{"compound": "iron boride (Fe₂B₃)", "space_group": "Cmcm", "method": "DFT-PBEsol", "V/N [Å³ per atom]": 7.4}
{"compound": "alpha-UNa₂O₄", "system": "[100]–[010] shear strain: +1.5%", "method": "DD-RSH-CAM", "calculated band gap Eg [eV]": 6.02}
{"compound": "ordered Sn₀.₅Si₀.₅C₂N₄", "space_group": "P4̄3m", "method": "DFT-PBEsol", "remark": "doubtful: two programs disagree under PBEsol", "enthalpy of formation [eV atom⁻¹]": 0.03}
{"compound": "cadmium iodide (CdI₂)", "system": "nanosheet", "method": "DFT-PBEsol", "electron affinity (EA) [eV]": 3.86}
{"compound": "PtAu5", "space_group": "C2/m", "method": "DFT (r2SCAN)", "mean distance between the platinum site and the 12 closest atoms [Å]": 2.880}
{"compound": "Li₂Ba₂STeF₂", "space_group": "P4mm", "method": "DFT (LDA)", "remark": "doubtful: it includes the strain energy of another functional's geometry", "enthalpy of formation [eV atom⁻¹]": -2.64}
{"compound": "intermetallic Ru₄NiAl₅", "space_group": "C2/m", "system": "under uniaxial strain of -1.5% in the [010] direction", "method": "hybrid DFT (HSE06)", "calculated band gap Eg [eV]": 0.00}
{"compound": "Ni₂Pt₅Si₂Ge₂", "space_group": "P3m1", "method": "PET-OMat-S (machine-learned potential)", "frequency of the lowest Γ-point optical mode (negative values denote imaginary frequencies) [cm^-1]": 26.74}